r²SCAN+rVV10 gives Na2AgCeBr8 (space group P-1) a c-axis hole effective mass of 3.5 mₑ and an effective hole mass along a direction 2° from the a axis of 37 mₑ.